First-principles data

AuNiPdSn (P3m1, trigonal) was studied in GGA-PBEsol, where its energy of formation equals -0.07 eV/atom. Within GGA-PBE, a Ge_Si center in PtPdSi (F-43m, cubic) (1 in 8) is found to have a lattice constant a of 5.753 Å, a mean distance from the doped site to its 8 nearest neighbours of 2.536 Å and a change in volume per atom of 0.973 %. the VNbCN (11-20) surface (P3m1, trigonal) (4.3 Å film) was studied in GGA-PBEsol, where its surface energy equals 2.97 J/m2. Within PBE0@PBE, a free-standing 2D crystal of Ge2CO2 (I-4m2, tetragonal) (5 layers) is found to have an electron affinity of 5.10 eV.